Within r2SCAN+rVV10 with HSE06 band edges, Si(100) covered by Cr3C2(001) (remark: this method failed a lab check: a barrier's change between two metals on one substrate) is found to have an electron barrier of 0.525 eV and a hole barrier of 0.591 eV.
Within r2SCAN+rVV10 with HSE06 band edges, Ag(111) on top of BiOCl(001) is found to have an electron barrier of -0.0587 eV.
BaF2(110) covered by Sm(0001), lattice match 3 was studied in r2SCAN+rVV10 with HSE06 band edges (remark: this method failed a lab check: a barrier's change between two metals on one substrate; 4f levels left out), where its electron barrier equals 1.89 eV and its hole barrier equals 6.95 eV.
Within r2SCAN+rVV10 with HSE06 band edges, monolayer α-In2Se3 (octahedral In down) on HfSiS (remark: this method failed a lab check: a barrier's change between two contacts, against spectra) is found to have an electron barrier of -0.203 eV and a hole barrier of 1.74 eV.
Cu3PSe4(010) covered by Al(111) was studied in r2SCAN+rVV10 with HSE06 band edges (remark: this method failed a lab check: a barrier's change between two metals on one substrate), where its electron barrier equals 0.615 eV and its hole barrier equals 0.457 eV.
Within r2SCAN with HSE06 band edges, Ni3Si deposited on Si(100) is found to have an electron barrier of 0.595 eV and a hole barrier of 0.524 eV.
Within r2SCAN+rVV10 with HSE06 band edges, Fm-3m Cu(111) on P63/mmc InSe(0001) (remark: this method failed a lab check: a barrier's change between two metals on one substrate) is found to have an electron barrier of -0.123 eV and a hole barrier of 1.25 eV.
Cmcm TaB(001) on P42/mbc SeO2(100) was studied in r2SCAN+rVV10 with HSE06 band edges (remark: this method failed a lab check: a barrier's change between two metals on one substrate), where its electron barrier equals 2.18 eV and its hole barrier equals 2.84 eV.